Computed values

Crystal, Case, Theory, Remark, Result
AlN(10-10) with one NH2 adsorbed at each top-layer Al site and one H at each top-layer N site, "surface N atom (bonded to Al, and to W of the adsorbate; accepting an H bond from N; level with the adsorbate-free surface's top heavy atom) beside the adsorbed product of the step N-H* + WF6 → N-WF5* + HF, coverage 1.08 per nm²", r2SCAN on r2SCAN+rVV10 geometries, the product may have lower forms, "Bader charge of N (ground state) -1.47 e; Bader charge of N (with the core hole, counting its charge) -1.21 e"
bare GaN(10-10), "N atom (in C4H12NSi; bonded to 2 C and Si, and to Ga of the surface) of reacted SiMe3(NMe2) (split into C4H12NSi (on Ga and N) and CH3 (on Ga)), coverage 1.01 per nm²", r2SCAN on r2SCAN+rVV10 geometries, other products may be lower, "Bader charge of N (ground state) -1.46 e; Bader charge of N (with the core hole, counting its charge) -1.30 e; adsorbate's gain of Bader electrons with the core hole (which overstates the charge transfer) 0.24"
β-trisilicon tetranitride, "silicon-site germanium (Ge_Si), charge 0, atom: N with 2 Si at 1.72 Å and 1 Ge at 1.82 Å, 1.8 Å from the defect", r2SCAN meta-GGA, -, Bader charge of N (ground state) -2.10 e; change in the Bader charge of N (from the perfect crystal) 0.23 e
"dehydrated amorphous SiO2 with strained, exposed Si sites and 1.4 free OH/nm²", "N atom (bonded to 2 C, and to Si of the surface) of intact adsorbed imidazole, coverage 0.69 per nm²", r2SCAN on r2SCAN+rVV10 geometries, "one small patch, and a learned potential made the glass; the surface is metastable, as it has a lower form", "Bader charge of N (ground state) -1.48 e; Bader charge of N (with the core hole, counting its charge) -1.28 e; adsorbate's gain of Bader electrons with the core hole (which overstates the charge transfer) 0.12"